| compound | space group | system | functional | remark | energy difference ΔE with respect to the P6̄m2 arrangement having 30% dissimilar-atom pairs [meV atom⁻¹] |
|---|---|---|---|---|---|
| trigonal NbSSe | #164 | ordered P3̄m1 structure with 15% unlike-atom pairs | PBE+D3(BJ) | - | 1.383 |
| hexagonal Ga₂SeTe | #187 | ordered P6̄m2 structure with 35% unlike-atom pairs | PBE+D3(BJ) | - | 0.447 |
| trigonal NbSTe | #164 | ordered P3m1 structure with 25% unlike-atom pairs | rev-vdW-DF2 | doubtful: it includes the strain energy of another functional's geometry | -35.91 |
| hexagonal SSeW | #187 | ordered P6̄m2 structure with 35% unlike-atom pairs | PET-OMAD-S+D3(BJ) (machine-learned potential) | - | -3.532 |